First-principles data

| formula | system | theory | remark | mean length of its Hf-O bonds to the surface before the kick [Å] | mean length of its Hf-F bonds to the surface before the kick [Å] | fluorine–hafnium bond length to the surface before the kick [Å] | d(Hf-F) within the group, prior to the kick [Å] | pre-recoil total Bader charge of the fragment [e] | net atomic charge from Bader analysis of the Hf atom about to be kicked [e] |
|---|---|---|---|---|---|---|---|---|---|
| a-HfO₂ with 6.7 OH per nm², modified by swapping OH for F at 6.7 per nm² | recoil ejection of HfF from the surface, kick along the outward normal to the group HfF as a whole with ligands that it shared with its neighbours, which has 4 Hf-O, 2 Hf-F and 1 F-Hf bonds to the surface and whose Hf lies 3.49 Å below the highest atom, 1.19 nm² cell at 0 K | r2SCAN meta-GGA | a learned potential made the glass | 2.10 | 2.25 | 2.11 | 2.08 | 1.96 | 2.69 |